* cubic VH2(111) on top of orthorhombic SnWO4(100): r2SCAN+rVV10 shortest interfacial contact distance 2.00 Å, interface dipole (ID) -0.41 eV